According to PBEsol, monoclinic Sr₂TaNb₄CO₈ (space group C2) (distant dopant pair) (remark: doubtful) has a pair association energy (negative favors association) of 0.074 eV. According to PBEsol, trigonal Pt₁₂HfIn₇ (space group P3m1) (distant dopant pair) (remark: doubtful: the reference from which the result counts may be unsound) has a pair association energy (negative favors association) of -0.581 eV. According to BEEF-vdW, Ba4Te2PS7 (space group Cm) (middle pair) (remark: doubtful: it includes the strain energy of another functional's geometry) has a pair association energy (negative favors association) of -0.726 eV. According to HSE06, orthorhombic CoRh₇Al₈ (space group Cmmm) (intermediate pair) (remark: doubtful: it includes the strain energy of another functional's geometry) has a pair association energy (negative favors association) of -0.018 eV. At the r2SCAN+D4 level, Bi6S11I (space group C2/m) (close pair) (remark: doubtful: it includes the strain energy of another functional's geometry) shows a pair association energy (negative favors association) of -1.641 eV. According to SCAN+rVV10, triclinic Pb₄Hf₂Ti₂SeO₁₁ (space group P1) (intermediate pair) (remark: doubtful: it includes the strain energy of another functional's geometry) has a pair association energy (negative favors association) of -1.079 eV. At the HSE06 level, triclinic Ag₄Hg₂Sn₂S₅ClSe₂ (space group P1) (intermediate pair) (remark: doubtful: it includes the strain energy of another functional's geometry) shows a pair association energy (negative favors association) of -1.115 eV. At the PET-OMat-S (machine-learned potential) level, triclinic In₅Al₂SiSb₆ (space group P1) (intermediate pair) (remark: doubtful: the cells may differ in a second way, such as a distortion that only some of them made, so their differences needn't come from the stated change) shows a pair association energy (negative favors association) of 0.207 eV. At the r2SCAN level, trigonal Hf₉Zr₁₃Ta₂N₂₄ (space group P3) (distant dopant pair) (remark: doubtful: the reference from which the result counts may be unsound) shows a pair association energy (negative favors association) of -0.038 eV. According to r2SCAN+SOC, triclinic Ga₇HgP₄As₄ (space group P1) (near pair) (remark: doubtful: it includes the strain energy of another functional's geometry) has a pair association energy (negative favors association) of -0.214 eV. According to LAK, monoclinic W₉Tl₂Si₁₆ (space group C2) (intermediate pair) (remark: doubtful: it includes the strain energy of another functional's geometry) has a pair association energy (negative favors association) of -0.602 eV. According to r2SCAN+SOC, monoclinic ZnTa₂SO₅ (space group Pm) (distant dopant pair) has a pair association energy (negative favors association) of -0.312 eV. At the PET-OMat-S (machine-learned potential) level, orthorhombic Ta₄Co₇IrAl₄ (space group Immm) (near pair) shows a pair association energy (negative favors association) of 0.002 eV. According to HSE06, monoclinic Ca₃Mg₃Pd₅AuGa₆ (space group C2/m) (near pair) (remark: doubtful: it includes the strain energy of another functional's geometry) has a pair association energy (negative favors association) of 0.037 eV. According to SCAN+rVV10, triclinic SrHf₁₄Si₉ (space group P1) (distant dopant pair) (remark: doubtful: it includes the strain energy of another functional's geometry) has a pair association energy (negative favors association) of 1.115 eV. According to r2SCAN+D3(BJ), monoclinic Pd₇PtGe₄Si₄ (space group Cm) (distant dopant pair) (remark: doubtful: it includes the strain energy of another functional's geometry) has a pair association energy (negative favors association) of -0.079 eV.